Q: What does DFT-r2SCAN give for a (001) slab of orthorhombic Zr2Pd2Au (Cmcm, No. 63) (remark: perhaps lowered by a distortion)?
A: The surface energy γ is 1.53 J/m2.

Q: What does DFT-PBEsol give for the (001) surface of Hf2Pd3P3 (Pnma)?
A: The surface energy γ is 1.20 J/m2.